DFT results

T-phase (P42/nmc) HfO2 (110) film with 6 layers of metal ions and vacuum on both sides, indexed with a = 3.6 Å, b = 3.6 Å, c = 5.2 Å, clean slab biaxially strained by +1.5%, symmetry fixed / PBEsol on r2SCAN+rVV10 geometries (remark: not checked against measurements) / energy of the equally strained crystal that it was cut from relative to the bulk monoclinic (P21/c) phase without strain: 155.1 meV per cation
gas-phase reaction IrCl3 + NH3 → IrCl2(NH2) + HCl / ωB97M(2)//PBE0-D3(BJ) (remark: not checked against measurements) / reaction enthalpy at 298 K: -21.2 kJ/mol
amorphous In-Ga-O with In:Ga = 1:2, O atom (bonded to 3 Ga; to 2 In and 2 Ga without the defect; 2.80 Å from the defect) at interstitial H (charge -1; as a hydroxyl; nearest metals Ga at 2.5 Å, In at 2.6 Å, Ga at 2.7 Å, In at 2.7 Å and In at 3.5 Å) / r2SCAN (remark: not checked against measurements; a learned potential made the glass; metals trap two of the electrons, and in HSE06 such forms are almost never as stable as charge +1; includes a lasting rearrangement of the glass; without the cell's charged background, about 0.2 eV higher per unit of positive charge; with the core hole its sign may differ) / initial-state O 1s binding-energy shift (relative to its element's mean in the defect-free film): -0.01 eV / initial-state O 1s binding-energy shift (relative to the same atom without the defect): -0.03 eV
polar orthorhombic (Pca21) ZrO2 with Ce on 12.5% of the cation sites, with the dopants filling adjacent cation planes in turn, normal to the polar phase's b axis, stress-free, Zr28Ce4O64 cell, uniform polarization reversal with oxygen crossing the cation planes, through Pbcm / r2SCAN+rVV10 (remark: this method missed its lab check; real films switch at far lower fields) / intrinsic coercive field from the path's steepest slope (forward): 12.6 MV/cm / intrinsic coercive field from the path's steepest slope (backward): 12.6 MV/cm
isolated neutral Ga–As atom pair, lowest electronic state found, relative to the separated-atom limit / scalar-relativistic r2SCAN (remark: not checked against measurements) / interaction energy (0.25 Å apart): 10396.5 eV / interaction energy (0.3 Å apart): 6847.2 eV / interaction energy (0.35 Å apart): 4512.8 eV / interaction energy (0.4 Å apart): 3100.3 eV / interaction energy (0.45 Å apart): 2221.2 eV / interaction energy (0.5 Å apart): 1621.0 eV
methylated amorphous SiO2 with 2.8 × 10¹⁴ Si-CH3/cm² and 1.4 × 10¹⁴ OH/cm² (SiOCH model), reaction O-H* + SnCl4 → O-SnCl3* + HCl, lateral cell area: 1.45 nm² / rev-vdW-DF2//r2SCAN+rVV10 (remark: not checked against measurements; one patch of a glass that a learned potential made; the slab may have a lower form) / reaction energy (from the separated reactants to the adsorbed products): 0.02 eV / reaction energy (from the separated reactants to the separated products): 0.31 eV / desorption energy of the gaseous product: 0.29 eV
cubic Ta (Im-3m), unsupported 1.17-nm-thick nanosheet with (110) faces, made, 5-atomic-layer slab, ordered O adsorption on the top side at a coverage of 6.5 × 10¹⁴ atoms/cm², conduction along [1-1-1] at 300 K / PBEsol + non-self-consistent spin-orbit coupling on rescaled r2SCAN geometries (remark: not checked against measurements) / ballistic conductance per width (Fermi level shifted by -0.2 eV): 15.4 G₀/nm / ballistic conductance per width (Fermi level shifted by -0.1 eV): 15.5 G₀/nm / ballistic conductance per width (Fermi level shifted by +0.1 eV): 15.0 G₀/nm / ballistic conductance per width (Fermi level shifted by +0.2 eV): 14.2 G₀/nm
gaseous ZrCl4(PH3), name: tetrachloro(phosphine)zirconium / ωB97X-D3(BJ) / Hirshfeld charge on the Zr atom: 0.53 e / least positive Hirshfeld charge on one Cl atom: -0.20 e / most positive Hirshfeld charge on one Cl atom: -0.19 e / Hirshfeld charge on the phosphine ligand: 0.23 e
gaseous SiH, name: silylidyne radical / ωB97X-D3(BJ) / zero-point energy: 0.128 eV / harmonic wavenumber: 2061 cm-1
amorphous-phase InGaZnO4, O atom (bonded to 1 In, 1 Ga and 1 Zn; to 1 In, 2 Ga and 1 Zn without the defect; 2.63 Å from the defect) at an O vacancy holding one H (charge +1; as H on metal; the missing O was bonded to 1 In, 1 Ga and 1 Zn; nearest metals Zn at 2.0 Å, Ga at 2.0 Å, In at 2.5 Å, Ga at 2.7 Å and Ga at 3.1 Å) / LAK on r2SCAN geometries (remark: such values missed their lab check; a learned potential made the glass; the sign means little, as η is near 1) / quadrupole coupling C_Q of ¹⁷O: -3.39 MHz
RhCl(CO)* dissociation to Rh(CO)* + Cl* on Si-terminated RhSi(011), a MnP-type structure indexed with b < a < c / optB88-vdW//rev-vdW-DF2 (remark: the same calculation in rev-vdW-DF2 missed its lab check) / activation barrier from the adsorbed reactant: 0.31 eV
diamond cubic Si (Fd-3m), Sb on Si's site next to Se on Si's site, net spin 0 μB at charge +1 and 1 μB at charge 0 / HISS (remark: it has rearranged away from the named sites; this method missed its lab check) / transition level above valence band (+1/0): 1.32 eV / transition level below conduction band (+1/0): 0.10 eV
substitutional N at the O site in a-InGaZnO with In:Ga:Zn = 2:1:3, at an O site with original bond lengths of 1.85 and 2.10 Å (Zn–O) and 2.15 Å (In–O) / HSE06 (remark: a learned potential made the glass; not checked against measurements, and a related check on crystals missed; a single hole may be bound too weakly; one site in one model) / effective correlation energy U: -0.49 eV
amorphous In-Ga oxide (In:Ga = 3:1), O atom (bonded to 4 In; 3.21 Å from the defect) at interstitial H (charge +1; as a hydroxyl; nearest metals In at 2.6 Å, In at 2.7 Å, In at 2.8 Å, Ga at 2.9 Å and In at 3.5 Å) / LAK on r2SCAN geometries (remark: such values missed their lab check; a learned potential made the glass) / quadrupole coupling C_Q of ¹⁷O: -2.83 MHz
As dangling bond (backed by one As, one Ga and one In) with added F near the interface of Al2O3 on As-terminated In0.5Ga0.5As(001), 1.3 Å into In0.5Ga0.5As from its As-terminated (001) underside, which forms interface 2 with Al2O3 / HSE06 (remark: one site in one model; the site was built around H, so may be tight; a lower structure may be missing; a nearby site is lower; a lower state of another sort isn't counted; not checked against measurements) / binding energy (positive if bound) relative to a free F atom (charge 0 before and after): 3.93 eV
chlorine-passivated (2×1) reconstruction of the germanium (001) surface, outside the reaction site, reaction Si2H6(g) → Si2H5* + H* (dissociative adsorption) at the two atoms of one dimer (bare Ge and bare Ge), 2.56 nm² slab cell / r2SCAN+rVV10 / zero-point correction to the activation barrier (from the adsorbed state): -0.05 eV / zero-point correction to the transition-state energy (relative to the separated reactants): 0.00 eV / zero-point correction to the adsorption energy before reaction: 0.05 eV / zero-point correction to the reaction energy (from the separated reactants to the product): 0.05 eV
H penetration into stepped Mo(321), the most weakly bound atom of an adsorbed layer of 10.8 H atoms/nm² (6 per cell), with the others left on the surface, from its most stable site on the surface to that up to 2.15 Å deep, no tunneling / r2SCAN+rVV10 + harmonic transition-state theory on rescaled rev-vdW-DF2 geometries and vibrations (remark: not checked against measurements; a lower route may have been missed) / log10 of the rate constant in s⁻¹ (200 °C): -2.3 / log10 of the rate constant in s⁻¹ (300 °C): 0.4 / log10 of the rate constant in s⁻¹ (400 °C): 2.3
gaseous SiCl4(PMe3), name: tetrachloro(trimethylphosphine)silicon / ωB97M-V//ωB97X-D3(BJ) (remark: not checked against measurements) / vertical ionization energy: 9.44 eV / adiabatic ionization energy (the cation is in loosely held pieces): 7.59 eV / adiabatic electron affinity: 0.67 eV / anion vertical detachment energy: 1.93 eV
the gas-phase dissociative electron attachment e⁻ + GeH2(py) → GeH2⁻ + pyridine, py: pyridine / CCSD(T)//ωB97X-D3(BJ) (remark: not checked against measurements) / thermochemical threshold energy at 0 K: 0.00 eV
fluorinated cubic bixbyite In2O3(111) (initial bridging F density 3.4 nm⁻²) at an adsorbed HF coverage of 3.4 nm⁻², lateral cell area of 1.78 nm² / r2SCAN+rVV10 (remark: a rebuilt layer, which a real surface needn't reach; from a provisional projection) / mean F-In ICOHP (added F bonded to 3 In): -2.64 eV / mean F-In bond order ICOBI (added F bonded to 3 In): 0.24
Si0.5Ge0.5(100)-(2×1), with one Cl on each dimer atom, reaction Cl* + B2H6 → H* + B2H5Cl, 1.22 nm² cell / ωB97M-V//r2SCAN+rVV10 (remark: not checked against measurements; one random arrangement of the alloy) / reaction energy (from the separated reactants to the adsorbed products): 0.07 eV / reaction energy (from the separated reactants to the separated products): 0.29 eV / desorption energy of the gaseous product: 0.22 eV
organosilicate glass (SiCOH) with one methyl group to each Si (modelled as Si22C22O33H66), one HF molecule / r2SCAN+rVV10 (remark: not checked against measurements; the glass is a bond-switching model; in some cells a lower path may be missing, or one of the path's saddles is unconfirmed, so the barrier may be too low, or the top is approximate, as no saddle converged) / barrier to permeation (highest point of the easiest path through the glass, relative to the free gas, median over 5 cells): -0.18 eV / barrier to permeation with zero-point energy (highest point of the easiest path through the glass, relative to the free gas, median over 5 cells): -0.11 eV / barrier to diffusion (highest point of the easiest path through the glass, relative to the lowest site, median over 5 cells): 0.39 eV / barrier to diffusion with zero-point energy (highest point of the easiest path through the glass, relative to the lowest site, median over 5 cells): 0.39 eV
aqueous [MoCl3(H2O)3], octahedral, quartet / B3LYP-D4/C-PCM with 12 explicit outer waters / mean bond length from Mo to Cl: 2.448 Å / mean bond length from Mo to water: 2.184 Å / number of hydrogen bonds donated to the outer waters: 6 / number of hydrogen bonds accepted from the outer waters: 4
amorphous In-Ga-O with In:Ga = 2:1, In atom (bonded to 6 O; 3.99 Å from the defect) at an O vacancy (charge 0; the missing O was bonded to 1 In and 2 Ga; nearest metals Ga at 2.0 Å, In at 2.1 Å, Ga at 2.3 Å, In at 2.4 Å and In at 3.2 Å) / r2SCAN (remark: such values missed their lab check, which had only other elements; a learned potential made the glass) / quadrupole coupling C_Q of ¹¹⁵In: -130 MHz / field-gradient asymmetry η: 0.87
SiH2I2 on an initially clean (110) surface of NiAl, molecular adsorption, coverage 1.08 nm⁻² / r2SCAN+rVV10 (remark: partly dissociated, with a bond stretched by over 18%) / shortest bond from adsorbate I to surface Ni: 2.64 Å / shortest bond from adsorbate Si to surface Ni: 2.29 Å / largest change in I-Si bond length on adsorption: 0.579 Å / largest change in Si-H bond length on adsorption: 0.018 Å
amorphous Si3N4 with 4.3 NH2 and 4.3 NH per nm², reaction N-H* + Ru(EtCp)2 → N-Ru(EtCp)* + EtCpH (Ru(EtCp)2 = bis(ethylcyclopentadienyl)ruthenium) at a full inhibitor layer of 1,2,4-triazole (bound by triazole + NH2* → C2H2N3* + NH3; 3.4 per nm²), 1.16 nm² cell, gas at 10 Pa / transition-state theory on HSE06-D3(BJ)//r2SCAN+rVV10 (remark: not checked against measurements; its edge-sharing tetrahedra may be unusually reactive; one patch of a glass that a learned potential made; the slab has a lower form; with estimated vibrations) / Arrhenius activation energy of the reaction from the adsorbed state (250 °C): 3.34 eV / log10 of the rate constant of the reaction from the adsorbed state in s⁻¹ (250 °C): -19.3 / log10 of the reverse rate constant in s⁻¹ (250 °C): 2.5 / Arrhenius activation energy of desorption of the gaseous product (250 °C): 0.67 eV / log10 of the rate constant of desorption of the gaseous product in s⁻¹ (250 °C): 12.0 / log10 of the reaction probability per collision (250 °C): -29.5
wurtzite GaN with Sc on 8.33% of the cation sites, (0001) film at -3% biaxial strain, one quasi-random Ga44Sc4N48 cell, lowest unconstrained path found for polarization reversal in 48 formula units / HSE06 on r2SCAN+rVV10 geometries / calculated band gap (at the transition state): 3.4 eV
polar orthorhombic (Pca21) HfO2 with Y on 18.8% of the cation sites and compensating vacancies on 4.69% of the O sites, stress-free, one quasi-random Hf26Y6O61 cell, single domain, axis 1 the long one and 3 along the polarization as counted from fluorite / r2SCAN (remark: not checked against measurements; the polar phase is strongly distorted) / piezoelectric constant d33: -0.4 pm/V / piezoelectric constant d31: 0.8 pm/V / piezoelectric constant d32: -0.6 pm/V / piezoelectric constant d15: 3.7 pm/V / piezoelectric constant d24: 8.8 pm/V / piezoelectric constant d33,f of a clamped film (along c): -0.29 pm/V
tetragonal LaOs2Si2 (I4/mmm) / PBEsol + Boltzmann transport (remark: the same calculation in r2SCAN missed its lab check) / phonon-limited resistivity at 295 K (along a): 24.2 μΩ cm / phonon-limited resistivity at 295 K (along c): 10.5 μΩ cm / phonon-limited resistivity at 295 K (averaged over directions): 16.8 μΩ cm
hcp Ru, H in an interstitial position (H_i), minimum-energy geometry along the jump path / RPBE (remark: the same calculation in PBEsol missed its lab check) / relaxation volume: 2.3 Å³
vacant O site near the boundary between non-crystalline Al2O3 and non-crystalline InGaZnO4, site with 2 In and 2 Zn neighbors in amorphous InGaZnO4, 6.4 Å away from interface 1 / HISS (remark: one site in one model; one charge is only metastable; the glass itself may hold the carrier; the defect moves or rebonds away from this site; not converged with the cell's size; a lower structure may be missing; the same calculation in HSE06 missed its lab check) / transition level above valence band of amorphous InGaZnO4 (+2/+1): 4.22 eV
isolated neutral C–Lu atom pair, lowest electronic state found, relative to the separated-atom limit / scalar-relativistic LDA (remark: not checked against measurements) / interaction energy (1.1 Å apart): 20.28 eV / interaction energy (1.2 Å apart): 10.54 eV / interaction energy (1.3 Å apart): 4.698 eV / interaction energy (1.4 Å apart): 1.154 eV / interaction energy (1.5 Å apart): -1.201 eV / interaction energy (1.6 Å apart): -2.667 eV